DFT-PBEsol run on AlGa2SbAs2 (Cm), under biaxial strain of +2% in the (001) plane, other dimensions fixed finished: hole effective mass (harmonic mean over directions) = 0.066 m_e, ΔE vs. the undeformed cell = 8.789 meV per atom, ⟨σ∥⟩ (tension positive) = 2.788 GPa
DFT (r2SCAN) run on In6Cu4K (P-6m2), in the KAu4In6 lattice finished: average nearest-neighbor distance = 2.852 Å, mean radius of the first coordination shell around the copper site = 2.834 Å
DFT-PBE run on HgCaF4 (Cmmm) (remark: doubtful) finished: hole effective mass (harmonic mean over directions) = 2.346 m_e
DFT-PBE run on LiCr2InF8 (I422) (remark: doubtful) finished: hole effective mass (harmonic mean over directions) = 5.284 m_e
DFT-PBEsol run on GeBiSbTe4, isolated sheet finished: hole effective mass (harmonic mean over directions) = 0.429 m_e
DFT (r2SCAN) run on AlGa3B2N6 (Cm) finished: calculated Eg (direct) = 3.225 eV
rev-vdW-DF2 run on GeSe (P63/mmc) finished: mass per unit volume = 5.486 g/cc, average nearest-neighbor distance = 2.846 Å, a-axis lattice constant = 3.906 Å, unit-cell edge length c = 6.947 Å, minimum distance from Ge to any other atom = 2.846 Å [lab value: GeSe (orthorhombic, Pnma): density 5.52 g/cm³]
DFT-PBE run on Zr3CN2 (P-3m1) finished: D(E) averaged from about 0.2 eV below to about 0.2 eV above EF = 0.309 states/eV per atom